DFT results

1. CaAg4P2 (Cmmm), at 10 GPa: HSE06 density of states within about 0.2 eV of the Fermi level 0.175 states/eV per atom
2. RuAl7 (Pmmm, No. 47): r2SCAN density of states within about 0.2 eV of the Fermi level 0.378 states/eV per atom
3. AgAuIn4 (P4/mmm, No. 123), constrained to the NiAuIn4 lattice: LAK density of states within about 0.2 eV of the Fermi level 0.286 states/eV per atom
4. YScPt4Al2 (P-6m2, No. 187): HSE06 density of states within about 0.2 eV of the Fermi level 0.441 states/eV per atom
5. YRh3Sn2 (P6mm, No. 183): r2SCAN density of states within about 0.2 eV of the Fermi level 0.248 states/eV per atom, Drude plasma energy (mean over directions) 4.492 eV, Drude plasma energy (in the basal plane) 3.004 eV, Drude plasma energy (along c) 6.518 eV, resistivity times mean free path, ρλ (mean over directions) 20.05 10⁻¹⁶ Ω m², resistivity times mean free path, ρλ (in the basal plane) 38.84 10⁻¹⁶ Ω m²
6. AlB3Sb3As (Pm, No. 6): rSCAN density of states within about 0.2 eV of the Fermi level 0.048 states/eV per atom
7. Ba2CuAl2 (R-3m): optB88-vdW density of states within about 0.2 eV of the Fermi level 0.829 states/eV per atom
8. vanadium dioxide (Fm-3m, No. 225), constrained to the CrO2 lattice: LDA density of states within about 0.2 eV of the Fermi level 0.658 states/eV per atom, mean Fermi velocity 1.493 10⁵ m/s, spin polarisation near the Fermi level 99.99 %, largest spin moment on one atom 0.992 μB
9. IrAl5 (Pmmm): MS2 density of states within about 0.2 eV of the Fermi level 0.360 states/eV per atom
10. epsilon-titanium monoxide, +3% equibiaxial strain in (0001): WC density of states within about 0.2 eV of the Fermi level 0.157 states/eV per atom
11. BaMgIn3 (I-4m2, No. 119), -0.5% equibiaxial strain in (001): vdW-DF-C09 density of states within about 0.2 eV of the Fermi level 0.311 states/eV per atom, energy relative to the unstrained cell 0.249 meV/atom, mean in-plane stress, positive in tension -0.373 GPa
12. LiTi2As3 (P-4m2, No. 115): HSE06 density of states within about 0.2 eV of the Fermi level 0.212 states/eV per atom, shear modulus (Hill average) 52.23 GPa, Young's modulus (Hill average) 135.1 GPa, elastic constant C11 188.7 GPa, elastic constant C12 81.70 GPa, elastic constant C13 60.04 GPa
13. Ir3Pd3Ge2Si (P-6, No. 174): HSE06 density of states within about 0.2 eV of the Fermi level 0.461 states/eV per atom
14. HfTiMoCu (P4mm), on the lattice of HfTiMoPd: WC density of states within about 0.2 eV of the Fermi level 0.955 states/eV per atom, mean Fermi velocity 3.403 10⁵ m/s
15. scandium monoselenide (P6_3/mmc, No. 194): MS-PBEl density of states within about 0.2 eV of the Fermi level 0.464 states/eV per atom
16. Ti2Se3 (R-3c, No. 167), +0.5% equibiaxial strain in (0001): LAK density of states within about 0.2 eV of the Fermi level 0.486 states/eV per atom